Computed values

Compound  Case  Functional  Remark  Result
Si(100)-(2×1), with one NH2 and one H on each dimer, and every NH2 on the same side of the row  Cl atom (bonded to Mo; one of 2 alike) of intact adsorbed MoO2Cl2, coverage 0.85 per nm²  r2SCAN on r2SCAN+rVV10 geometries  at best metastable, as a reacted form is lower  ground-state partial charge on Cl from Bader analysis -0.61 e; net Bader charge of the core-ionized chlorine atom, core-hole charge included 0.05 e; adsorbate Bader electron gain in the core-hole state (overstates charge transfer) 0.18; initial-state Cl 2p3/2 CLS range over like atoms (max − min) 0.32 eV
SiMe3(NHSiMe3) adsorbed on bare AlN(10-10)  coverage 0.59 per nm², reacted: split into Si2C5H16N (on Al and N) and CH3 (on Al), 1 Si-C bond opened  HSE06-D3//r2SCAN+rVV10  not checked against measurements; other products may be lower  reactive chemisorption energy, gas-phase reference (negative = exothermic) -4.11 eV